When a sheet of InBiSe$_{2}$Te is calculated with DFT-HSE06, the calculated minimum direct energy gap is 0.734 eV.